[r²SCAN] Sr3In4Ge2 [C2/m, monoclinic]: states at the Fermi level = 0.19 per eV per atom
[r2SCAN+rVV10] InSn2Se3 [I4/mmm, tetragonal]: states at the Fermi level = 0.23 per eV per atom
[r²SCAN] TiTaSb [I4/mmm, tetragonal]: states at the Fermi level = 0.54 per eV per atom
[r2SCAN+rVV10] Sr3InBi3 [Pnma]: states at the Fermi level = 0.011 per eV per atom
[r²SCAN] Gd2Co3Si5 [Ibam, orthorhombic]: states at the Fermi level = 0.49 per eV per atom
[r²SCAN] Y2NiCu3Al4 [P-4m2, tetragonal]: states at the Fermi level = 0.52 per eV per atom
[r²SCAN] ScPtGaAl [Cmc21, orthorhombic]: states at the Fermi level = 0.34 per eV per atom
[r²SCAN] Mg3CuZn2 [Cmmm, orthorhombic]: states at the Fermi level = 0.30 per eV per atom
[r²SCAN] LaNi3Al9 [R32, rhombohedral]: states at the Fermi level = 0.21 per eV per atom
[r²SCAN] Ti3CO2 [Fddd]: states at the Fermi level = 0.40 per eV per atom
[r²SCAN] V3Mn8Al [P3m1, trigonal]: states at the Fermi level = 0.76 per eV per atom
[r2SCAN+rVV10] La4ScTe5 [R-3m, rhombohedral]: states at the Fermi level = 0.69 per eV per atom
[r²SCAN] TiPd8Ge2 [C2/m, monoclinic]: states at the Fermi level = 0.34 per eV per atom
[r²SCAN] RhPd6Au [P4/mmm, tetragonal]: states at the Fermi level = 1.04 per eV per atom
[r²SCAN] Fe2IrPt6 [Fmmm, orthorhombic]: states at the Fermi level = 0.67 per eV per atom
[r²SCAN] Zr2Ni7 [C2/m, monoclinic]: states at the Fermi level = 0.79 per eV per atom